Computed values

Task: estimate the r²SCAN result for a free-standing 1.08 nm thick (0001) film of Os in P63/mmc (5 atomic layers, with 7.7 O atoms/nm² adsorbed in an ordered layer on the top face, 300 K, current along [11-20]) (remark: not checked against measurements).
Answer: ballistic conductance per unit width for a Fermi level shift of -0.2 eV 14.5 G₀/nm, ballistic conductance per unit width for a Fermi level shift of -0.1 eV 14.5 G₀/nm, ballistic conductance per unit width for a Fermi level shift of +0.1 eV 15.5 G₀/nm and ballistic conductance per unit width for a Fermi level shift of +0.2 eV 16.1 G₀/nm

Task: estimate the RPBE on rescaled r2SCAN geometries result for an unsupported (110) film with a thickness of 2.97 nm, made of AlOs in Pm3̄m, No. 221 (14 atomic layers, 300 K, current along [1-10]) (remark: not checked against measurements).
Answer: ballistic conductance per unit width for a Fermi level shift of -0.2 eV 38.3 G₀/nm, ballistic conductance per unit width for a Fermi level shift of -0.1 eV 37.7 G₀/nm, ballistic conductance per unit width for a Fermi level shift of +0.1 eV 35.2 G₀/nm and ballistic conductance per unit width for a Fermi level shift of +0.2 eV 32.2 G₀/nm

Task: estimate the RPBE on rescaled r2SCAN geometries result for an unsupported (101̄0) film with a thickness of 0.79 nm, made of NbSi₂ in P6₂22, No. 180 (11 atomic layers, both faces Si-terminated and cut 0.66 Å above the next Si layer, 300 K, current along [1-210]) (remark: not checked against measurements).
Answer: ballistic conductance per unit width for a Fermi level shift of -0.2 eV 3.84 G₀/nm, ballistic conductance per unit width for a Fermi level shift of -0.1 eV 3.36 G₀/nm, ballistic conductance per unit width for a Fermi level shift of +0.1 eV 2.19 G₀/nm and ballistic conductance per unit width for a Fermi level shift of +0.2 eV 2.16 G₀/nm

Task: estimate the RPBE on rescaled r2SCAN geometries result for an unsupported (0001) film with a thickness of 1.09 nm, made of Si₂Ta in P6₂22, No. 180 (5 atomic layers, 300 K, current along [10-10]) (remark: not checked against measurements).
Answer: ballistic electrical conductance per unit transverse length 8.49 G₀/nm, area-normalized ballistic conductance 0.596 ×10¹⁵ S/m², (G_bal/A)/(G_bal/A)_bulk 1.69 and conductivity normalised by its bulk value at the same constant τ 1.28

Q: What does PBEsol on rescaled r2SCAN geometries give for an unsupported (110) film with a thickness of 0.83 nm, made of OsSi in Pm3̄m, No. 221 (4 atomic layers, 300 K, current along [1-10]) (remark: not checked against measurements)?
A: The ballistic conductance per unit width for a Fermi level shift of -0.2 eV is 6.82 G₀/nm, the ballistic conductance per unit width for a Fermi level shift of -0.1 eV is 6.82 G₀/nm, the ballistic conductance per unit width for a Fermi level shift of +0.1 eV is 6.10 G₀/nm and the ballistic conductance per unit width for a Fermi level shift of +0.2 eV is 5.23 G₀/nm.

Task: estimate the PBEsol + non-self-consistent spin-orbit coupling on rescaled r2SCAN geometries result for an unsupported (0001) film with a thickness of 2.9 nm, made of Re in P6₃/mmc, No. 194 (13 atomic layers, 300 K, current along [11-20]) (remark: not checked against measurements; a lower magnetic state may have been missed).
Answer: ballistic conductance per unit width for a Fermi level shift of -0.2 eV 44.2 G₀/nm, ballistic conductance per unit width for a Fermi level shift of -0.1 eV 41.3 G₀/nm, ballistic conductance per unit width for a Fermi level shift of +0.1 eV 36.4 G₀/nm and ballistic conductance per unit width for a Fermi level shift of +0.2 eV 35.3 G₀/nm

Task: estimate the RPBE on rescaled r2SCAN geometries result for a free-standing 1.12 nm thick (10-10) film of MoP in P-6m2 (8 atomic layers, unlike faces with the top one P-terminated, with 9.7 O atoms/nm² adsorbed in an ordered layer on the top face, 300 K, current along [1-210]) (remark: not checked against measurements).
Answer: ballistic electrical conductance per unit transverse length 7.11 G₀/nm, area-normalized ballistic conductance 0.488 ×10¹⁵ S/m², (G_bal/A)/(G_bal/A)_bulk 0.808, conductivity normalised by its bulk value at the same constant τ 0.597 and ballistic conductance relative to the clean film along the same crystal direction 0.871

Q: What does r²SCAN give for an unsupported (110) film with a thickness of 0.44 nm, made of Al₃Os₂ in I4/mmm, No. 139 (2 atomic layers, 300 K, current along [1-10]) (remark: not checked against measurements)?
A: The ballistic conductance per unit width for a Fermi level shift of -0.2 eV is 3.06 G₀/nm, the ballistic conductance per unit width for a Fermi level shift of -0.1 eV is 2.91 G₀/nm, the ballistic conductance per unit width for a Fermi level shift of +0.1 eV is 1.31 G₀/nm and the ballistic conductance per unit width for a Fermi level shift of +0.2 eV is 1.60 G₀/nm.

Task: estimate the PBEsol on rescaled r2SCAN geometries result for an unsupported (100) film with a thickness of 1.22 nm, made of AlPt in P2₁3, No. 198 (10 atomic layers, both faces Al/Pt-terminated and cut 0.92 Å above the next Al/Pt layer, with 4.2 O atoms/nm² adsorbed in an ordered layer on the top face, 300 K, current along the more conductive in-plane <100> axis) (remark: not checked against measurements).
Answer: ballistic conductance per unit width for a Fermi level shift of -0.2 eV 4.98 G₀/nm, ballistic conductance per unit width for a Fermi level shift of -0.1 eV 4.81 G₀/nm, ballistic conductance per unit width for a Fermi level shift of +0.1 eV 3.30 G₀/nm and ballistic conductance per unit width for a Fermi level shift of +0.2 eV 3.96 G₀/nm

Q: What does r²SCAN give for an unsupported (101̄0) film with a thickness of 0.76 nm, made of Ti in P6₃/mmc, No. 194 (6 atomic layers, both faces Ti-terminated and cut 0.85 Å above the next layer, 300 K, current along [1-210]) (remark: not checked against measurements; a lower magnetic state may have been missed; the relaxation wasn't fully converged; magnetic here, unlike the bulk, perhaps spuriously; functionals differ widely on its moments)?
A: The ballistic conductance per unit width for a Fermi level shift of -0.2 eV is 6.47 G₀/nm, the ballistic conductance per unit width for a Fermi level shift of -0.1 eV is 5.57 G₀/nm, the ballistic conductance per unit width for a Fermi level shift of +0.1 eV is 5.34 G₀/nm and the ballistic conductance per unit width for a Fermi level shift of +0.2 eV is 7.08 G₀/nm.

Q: What does r²SCAN give for an unsupported (001) film with a thickness of 0.57 nm, made of PTa in I4₁md, No. 109 (4 atomic layers, unlike faces with the top one Ta-terminated, with 9 O atoms/nm² adsorbed in an ordered layer on the top face, 300 K, current along the less conductive in-plane <100> axis) (remark: not checked against measurements)?
A: The ballistic electrical conductance per unit transverse length is 2.83 G₀/nm, the area-normalized ballistic conductance is 0.384 ×10¹⁵ S/m², the (G_bal/A)/(G_bal/A)_bulk is 7.52 and the conductivity normalised by its bulk value at the same constant τ is 6.75.

Q: What does PBEsol on rescaled r2SCAN geometries give for a free-standing 1.23 nm thick (11-20) film of Cu2Al3 in P-3m1 (6 atomic layers, 300 K, current along [1-100]) (remark: not checked against measurements)?
A: The ballistic electrical conductance per unit transverse length is 7.61 G₀/nm, the area-normalized ballistic conductance is 0.480 ×10¹⁵ S/m², the (G_bal/A)/(G_bal/A)_bulk is 0.811 and the conductivity normalised by its bulk value at the same constant τ is 0.617.